CsNbO3 in R-3 (temperature: 300) was studied in HSE06, where its lattice thermal conductivity (LTC) along the highest-LTC direction, HSE06-BTE, 300 K equals 2.62 W/m-K, its mean lattice contribution to the thermal conductivity at 300 K with all elements monoisotopic (Boltzmann equation, HSE06) equals 1.96 W/m-K, its 4ph share of the total scattering rate of heat-carrying phonons at 300 K (HSE06 phonon BTE) equals 11.9 %, its Λ<sub>50</sub> at 300 K (phonon BTE, HSE06) equals 4.2 nm, its phonon thermal conductivity along a at 300 K from the BTE with HSE06 force constants equals 2.62 W/m-K and its lattice thermal conductivity along the b axis at 300 K from the Boltzmann transport equation with HSE06 equals 2.62 W/m-K.
YZrONS in P-3m1 (temperature: 300) was studied in HSE06, where its lattice thermal conductivity (LTC) along the highest-LTC direction, HSE06-BTE, 300 K equals 16.24 W/m-K, its mean lattice contribution to the thermal conductivity at 300 K with all elements monoisotopic (Boltzmann equation, HSE06) equals 13.74 W/m-K, its 4ph share of the total scattering rate of heat-carrying phonons at 300 K (HSE06 phonon BTE) equals 3.9 %, its Λ<sub>50</sub> at 300 K (phonon BTE, HSE06) equals 30.8 nm, its phonon thermal conductivity along a at 300 K from the BTE with HSE06 force constants equals 16.24 W/m-K and its lattice thermal conductivity along the b axis at 300 K from the Boltzmann transport equation with HSE06 equals 16.24 W/m-K.
alpha-CsSb in P212121 (temperature: 300) was studied in HSE06, where its lattice thermal conductivity (LTC) along the highest-LTC direction, HSE06-BTE, 300 K equals 0.37 W/m-K, its mean lattice contribution to the thermal conductivity at 300 K with all elements monoisotopic (Boltzmann equation, HSE06) equals 0.25 W/m-K, its 4ph share of the total scattering rate of heat-carrying phonons at 300 K (HSE06 phonon BTE) equals 16.0 %, its Λ<sub>50</sub> at 300 K (phonon BTE, HSE06) equals 4.7 nm, its phonon thermal conductivity along a at 300 K from the BTE with HSE06 force constants equals 0.18 W/m-K and its lattice thermal conductivity along the b axis at 300 K from the Boltzmann transport equation with HSE06 equals 0.37 W/m-K.
TlBaLaSc2Se2S4 in Cc (temperature: 300) was studied in HSE06, where its lattice thermal conductivity (LTC) along the highest-LTC direction, HSE06-BTE, 300 K equals 0.78 W/m-K, its mean lattice contribution to the thermal conductivity at 300 K with all elements monoisotopic (Boltzmann equation, HSE06) equals 0.57 W/m-K, its 4ph share of the total scattering rate of heat-carrying phonons at 300 K (HSE06 phonon BTE) equals 14.1 %, its Λ<sub>50</sub> at 300 K (phonon BTE, HSE06) equals 9.6 nm, its phonon thermal conductivity along a at 300 K from the BTE with HSE06 force constants equals 0.64 W/m-K and its lattice thermal conductivity along the b axis at 300 K from the Boltzmann transport equation with HSE06 equals 0.43 W/m-K.
delafossite CuRhO<sub>2</sub> in #166 (temperature: 300) was studied in HSE06, where its lattice thermal conductivity (LTC) along the highest-LTC direction, HSE06-BTE, 300 K equals 117.88 W/m-K, its mean lattice contribution to the thermal conductivity at 300 K with all elements monoisotopic (Boltzmann equation, HSE06) equals 116.40 W/m-K, its 4ph share of the total scattering rate of heat-carrying phonons at 300 K (HSE06 phonon BTE) equals 12.5 %, its Λ<sub>50</sub> at 300 K (phonon BTE, HSE06) equals 150.2 nm, its phonon thermal conductivity along a at 300 K from the BTE with HSE06 force constants equals 117.88 W/m-K and its lattice thermal conductivity along the b axis at 300 K from the Boltzmann transport equation with HSE06 equals 117.88 W/m-K.
TlCuCd<sub>2</sub>Sb<sub>2</sub>Se<sub>2</sub>S<sub>4</sub> in #82 was studied in HSE06, where its lattice thermal conductivity (LTC) along the highest-LTC direction, HSE06-BTE, 300 K equals 0.31 W/m-K.
Within HSE06, CrF<sub>2</sub> in #14 (temperature: 300) (remark: without scattering by spins) is found to have a lattice thermal conductivity (LTC) along the highest-LTC direction, HSE06-BTE, 300 K of 9.74 W/m-K, a mean lattice contribution to the thermal conductivity at 300 K with all elements monoisotopic (Boltzmann equation, HSE06) of 5.65 W/m-K, a phonon thermal conductivity along a at 300 K from the BTE with HSE06 force constants of 6.50 W/m-K, a lattice thermal conductivity along the b axis at 300 K from the Boltzmann transport equation with HSE06 of 5.13 W/m-K and a κ<sub>L</sub> along c at 300 K (HSE06, phonon BTE) of 4.22 W/m-K.
Mg3MnO4 in Pm-3m (temperature: 300, grain: 20) was studied in HSE06 (remark: without scattering by spins), where its lattice thermal conductivity (LTC) along the highest-LTC direction, HSE06-BTE, 300 K equals 23.87 W/m-K, its mean lattice contribution to the thermal conductivity at 300 K with all elements monoisotopic (Boltzmann equation, HSE06) equals 24.47 W/m-K, its phonon thermal conductivity along a at 300 K from the BTE with HSE06 force constants equals 23.87 W/m-K, its lattice thermal conductivity along the b axis at 300 K from the Boltzmann transport equation with HSE06 equals 23.87 W/m-K and its κ<sub>L</sub> along c at 300 K (HSE06, phonon BTE) equals 23.87 W/m-K.
Al<sub>2</sub>S<sub>3</sub> in #36 (temperature: 300) was studied in HSE06, where its lattice thermal conductivity (LTC) along the highest-LTC direction, HSE06-BTE, 300 K equals 13.23 W/m-K, its mean lattice contribution to the thermal conductivity at 300 K with all elements monoisotopic (Boltzmann equation, HSE06) equals 10.94 W/m-K, its 4ph share of the total scattering rate of heat-carrying phonons at 300 K (HSE06 phonon BTE) equals 13.6 %, its Λ<sub>50</sub> at 300 K (phonon BTE, HSE06) equals 81.0 nm, its phonon thermal conductivity along a at 300 K from the BTE with HSE06 force constants equals 8.67 W/m-K and its lattice thermal conductivity along the b axis at 300 K from the Boltzmann transport equation with HSE06 equals 10.71 W/m-K.
NaGaGeAs<sub>2</sub> in #160 (temperature: 300) was studied in HSE06, where its lattice thermal conductivity (LTC) along the highest-LTC direction, HSE06-BTE, 300 K equals 5.91 W/m-K, its mean lattice contribution to the thermal conductivity at 300 K with all elements monoisotopic (Boltzmann equation, HSE06) equals 4.45 W/m-K, its 4ph share of the total scattering rate of heat-carrying phonons at 300 K (HSE06 phonon BTE) equals 18.0 %, its Λ<sub>50</sub> at 300 K (phonon BTE, HSE06) equals 21.8 nm, its phonon thermal conductivity along a at 300 K from the BTE with HSE06 force constants equals 5.91 W/m-K and its lattice thermal conductivity along the b axis at 300 K from the Boltzmann transport equation with HSE06 equals 5.91 W/m-K.
CdIr2Te4 in Fd-3m (temperature: 300, grain: 50) was studied in HSE06, where its lattice thermal conductivity (LTC) along the highest-LTC direction, HSE06-BTE, 300 K equals 12.68 W/m-K, its mean lattice contribution to the thermal conductivity at 300 K with all elements monoisotopic (Boltzmann equation, HSE06) equals 12.87 W/m-K, its 4ph share of the total scattering rate of heat-carrying phonons at 300 K (HSE06 phonon BTE) equals 4.4 %, its Λ<sub>50</sub> at 300 K (phonon BTE, HSE06) equals 228.2 nm, its phonon thermal conductivity along a at 300 K from the BTE with HSE06 force constants equals 12.68 W/m-K and its lattice thermal conductivity along the b axis at 300 K from the Boltzmann transport equation with HSE06 equals 12.68 W/m-K.
Ga<sub>4</sub>SnO<sub>8</sub> in #12 was studied in HSE06, where its lattice thermal conductivity (LTC) along the highest-LTC direction, HSE06-BTE, 300 K equals 19.51 W/m-K and its HSE06 gain in phonon thermal conductivity at 300 K on removing isotope scattering equals 1.3 %.